| Compound | Symmetry | System | Theory | Remark | Result |
|---|---|---|---|---|---|
| ZnSm₂Y | #99 | in the unit cell of MgSm₂Y | HISS | - | calculated bandgap energy 0.00 eV |
| CoGe₂ | #64 | - | CHGNet 0.3.0 (machine-learned potential) | without LO-TO splitting | highest phonon wavenumber at q = 0 (without LO–TO splitting) 176 cm⁻¹ |
| VNb₅N₃ | #8 | - | optB88-vdW | doubtful: it includes the strain energy of another functional's geometry | ΔEf -1.07 eV atom⁻¹ |
| Lu₂RuAgC | #123 | - | GGA-PBEsol | - | DOS near EF (about ±0.2 eV) 0.482 states/eV per atom; polycrystalline shear modulus in the Voigt-Reuss-Hill approximation 67.93 GPa; Hill-averaged Young's modulus 173.8 GPa; elastic modulus C11 241.8 GPa; elastic modulus C12 33.24 GPa; elastic modulus C13 64.73 GPa |
| La4O | Pm-3m | - | r²SCAN | - | direction-averaged Drude plasma frequency 4.571 eV; orientationally averaged ρλ figure of merit 11.70 10⁻¹⁶ Ω m² |
| RbSnAlF₆ | #1 | - | GGA-PBEsol | - | V/N 15.9 Å³/atom |
| YLuV2Se8 | I-4 | +1.5% biaxial strain in the (001) plane | GGA-PBEsol | doubtful: the gap is so narrow that the bands may be crossed or inverted | calculated Eg^dir 0.107 eV |
| La₆Al₂O | #225 | - | HSE03 | without LO-TO splitting | highest phonon wavenumber at q = 0 (without LO–TO splitting) 289 cm⁻¹ |
| InGa₅PBi₅ | #25 | - | DFT-LDA | - | V/N 29.5 Å³/atom |
| CdPbSeTe | P3m1 | at 3 GPa | vdW-DF3-opt1 | doubtful: the gap is so narrow that the bands may be crossed or inverted | calculated bandgap energy 0.02 eV |
| MgTiIrAl | #216 | - | mBEEF | - | calculated bandgap energy 1.08 eV |
| Ta₂Si₃C₄Ge | #160 | at 6 GPa | r²SCAN | - | calculated bandgap energy 0.00 eV |
| BaRu₂Sn | #166 | - | r²SCAN | - | wavenumber of the lowest-lying optical phonon at the Brillouin zone centre (negative if imaginary) 43.60 cm⁻¹ |
| Pt₂CuGa | #123 | - | MACE-MPA-0 (machine-learned potential) | - | V/N 14.3 Å³/atom |
| K₂HfTeO₆ | #225 | +2.4% [001] uniaxial strain | r²SCAN | without LO-TO splitting | highest phonon wavenumber at q = 0 (without LO–TO splitting) 833 cm⁻¹ |
| rock-salt ScSe | #225 | - | MS1 | - | DOS near EF (about ±0.2 eV) 0.594 states/eV per atom; avg. Fermi velocity vF 6.805 10⁵ m/s |
| ZrTa₂Rh₉ | #164 | +2% strain along the [112̄0] axis, no transverse cell relaxation | GGA-PBEsol | - | wavenumber of the lowest-lying optical phonon at the Brillouin zone centre (negative if imaginary) 93.20 cm⁻¹ |
| YLu₃C₂F₄ | #8 | - | r²SCAN+D3(BJ) | doubtful | hole effective mass mh* harmonically averaged over directions 0.930 m_0 |
| Zn₈SeTe₇ | #156 | -2% equibiaxial strain in (101̄0) | GW (G₀W₀@r²SCAN) | - | calculated bandgap energy 1.81 eV |
| FePdAl₂ | #123 | - | HSE | - | compression modulus 185 GPa |
| Rb2Ba2BiSb | P-4m2 | on the lattice of K2Ba2BiSb | HSE | - | calculated Eg^dir 1.413 eV |
| CaPb2Br6 | C2/m | - | TASK | doubtful | hole effective mass mh* harmonically averaged over directions 1.651 m_0 |
| AgCu₂PS₄ | #31 | -0.8% equibiaxial strain in (001) | r²SCAN | - | wavenumber of the lowest-lying optical phonon at the Brillouin zone centre (negative if imaginary) 39.77 cm⁻¹; orientationally averaged electronic relative permittivity εr,∞ 7.851; zero-frequency electronic refractive index (directional average) 2.802 |
| CsPtO₆I | #149 | - | GW (G₀W₀@PBEsol) | - | calculated bandgap energy 3.91 eV |